Calculated properties

RbNpTiO<sub>5</sub> (space group C2/c, No. 15) | r2SCAN | shortest Ti–O distance: 1.80 angstrom | shortest Np–O distance: 2.08 angstrom | shortest Rb–O distance: 2.75 angstrom
C<sub>13</sub>H<sub>14</sub>O<sub>6</sub> (space group P-1, No. 2) | r²SCAN+rVV10 shifted to the HSE06 gap | index of refraction at 46° to the a-axis for a wavelength of 589 nm: 1.49 | principal refractive index at 589 nm (41° from b): 1.85 | index of refraction at 44° to the a-axis for a wavelength of 589 nm: 1.85
Ni<sub>2</sub>P<sub>5</sub>O<sub>15</sub> (space group P2/c, No. 13) | r²SCAN+U | density of electronic states at ε<sub>F</sub>: 0.34 per eV per atom
PrPt<sub>5</sub> (space group P6/mmm, No. 191) | r2SCAN | G: 78.5 GPa | modulus of elasticity: 208 GPa | Poisson's ratio ν: 0.33 | density: 16.7 g/cm^3 | bulk modulus B: 198 GPa | universal anisotropy index (5G_V/G<sub>R</sub> + K<sub>V</sub>/K<sub>R</sub> − 6): 0.11